First-principles data

Q: What does DFT-HSE06 give for TiSi3C4 in P-4m2, #115?
A: The calculated Eg^dir is 2.240 eV.

Task: estimate the MS-PBEl result for Si6SnC2Ge3 in Fmm2.
Answer: hole effective mass (harmonic mean over directions) 0.379 m₀

Q: What does HISS give for γ-Ge3N4?
A: The calculated Eg^dir is 4.106 eV.

Task: estimate the DFT-PBEsol result for HgZn7Te8 in P3m1.
Answer: Debye temperature from elastic constants 207.8 K

Q: What does DFT-HSE06 give for PbAgBr3 in Pm, #6?
A: The calculated band gap is 3.36 eV.

Task: estimate the DD-RSH-CAM result for SnZnCs2Cl6 in Fm-3m, #225.
Answer: calculated Eg^dir 4.370 eV

Q: What does HSEsol give for Al3Hg3Sb3SO2 in Cm, #8?
A: The conduction-band effective mass is 0.26 m₀.

Q: What does DFT-PBEsol give for BeSiBiSb in Cc, #9 (remark: doubtful: the gap is so narrow that the bands may be inverted)?
A: The hole effective mass (harmonic mean over directions) is 0.175 m₀.